PBEsol run on Mn2ZnGa (Fm-3m), (110) surface, 4.1 Å film (remark: doubtful) finished: near-E_F spin polarization = -58.78 %
PBEsol run on Ni3In (Pm-3m) (remark: doubtful: the average over energy may be far from the value at the Fermi level itself, and can even change the other way) finished: near-E_F spin polarization = -27.87 %
PBEsol run on cubic CuAl2O4 (Fd-3m), Re replacing Al (Re_Al), 1 in 8 finished: near-E_F spin polarization = -6.31 %
WC run on L12 TiPd3, vanadium replacing Ti, 1 in 8 finished: near-E_F spin polarization = 30.35 %, highest spin magnetic moment among all atomic sites = 1.746 μ_B